## tetradymite (Bi<sub>2</sub>Te<sub>2</sub>S) (space group R-3m, rhombohedral), temperature: 600, bands: hse06, doping: 20
Boltzmann transport in two models of scattering (r2SCAN's bands fitted to HSE06's, with spin-orbit coupling) results
two-signed S(600 K): 0.0 μV/K